According to an optimally tuned hybrid with spin-orbit coupling, rhombohedral BiAlO$_{3}$ has a calculated band gap of 4.09 eV.
At the GGA-PBEsol level, TiPtZn$_{2}$ [Fm$\bar{3}$m] shows a net moment of 0.00 μB per atom.
At the r²SCAN level, SrGa(BO$_{3}$)F$_{2}$ [P$\bar{6}$2c] shows a lattice thermal conductivity along a at 300 K by the Boltzmann equation in r2SCAN of 1.06 W/(m K), a lattice thermal conductivity along b at 300 K by the Boltzmann equation in r2SCAN of 1.06 W/(m K), a lattice thermal conductivity along c at 300 K by the Boltzmann equation in r2SCAN of 1.63 W/(m K), a free path beyond which half of the heat is carried at 300 K by the Boltzmann equation in r2SCAN of 2.8 nm, a mean lattice thermal conductivity with one isotope of each element at 300 K by the Boltzmann equation in r2SCAN of 1.29 W/(m K) and a share of the heat-carrying phonons' scattering that is by four-phonon collisions at 300 K by the Boltzmann equation in r2SCAN of 27.3 %.
At the r²SCAN level, Sr3AlSb3 [Cmce] shows an electronic permittivity by r2SCAN of 9.01.
At the r²SCAN level, Ag2BeSnS4 [I-42m] shows an electronic permittivity by r2SCAN of 6.69.
At the r2SCAN+U level, Li$_{2}$VF$_{4}$ [Imma] shows a volume of 10.6 Å³ per atom.
According to a photodiode's simulation (drift-diffusion, with HSE06's gap and carriers and r2SCAN+rVV10's spectrum), Ba$_{4}$BiAsO [I4mm] has a photodiode bandwidth of 4.02 GHz, a bandwidth-efficiency product of 4.02 GHz, a saturation current density of 605.7 A/cm² and a quantum efficiency at 850 nm of 100 %.
According to r2SCAN+rVV10, scheelite-type YVO$_{4}$ has a largest acousto-optic figure of merit for longitudinal sound of 1.14 10⁻¹⁵ s³/kg, a largest Brillouin figure n⁷p²/ρv of 110 10⁻⁹ m² s/kg, a change of the mean refractive index with pressure of 3.10 10⁻³ per GPa and a largest stress-optic coefficient of 2.90 per TPa.
According to an optimally tuned hybrid (PBE-based, with a spin-orbit correction), CsLa$_{2}$Ti$_{2}$NbO$_{10}$ [P4mm] has a calculated excess of the least direct gap over the band gap, by the optimally tuned hybrid of 0.07 eV.
At the r2SCAN, from the Fermi surface level, HfMoTc2 [Fm-3m] shows a mean plasma frequency of 3.92 eV.
According to the bands' velocities (r2SCAN, with PBEsol's spin-orbit correction), Mg$_{2}$Pt [I4/mcm] has a plasma energy in r2SCAN of 4.15 eV.
At the r²SCAN level, the (0001) surface of Y6OsO12 [R-3] shows an ionization potential of 4.90 eV.